formula & functional & remark & S–V pair migration energy along [1-10] (Ir sites) [eV] & S–V pair migration energy along [33-2] (Ir sites) [eV] & E_m of the S interstitial/interstitialcy along [1-10] [eV] & E_m of the S interstitial/interstitialcy along [33-2] [eV] \\
\hline
grain-boundary diffusion of S along the Σ11 (113)[1-10] symmetric tilt boundary of fcc Ir & r²SCAN & this method missed its lab check & 1.88 & 2.59 & 1.70 & 2.03 \\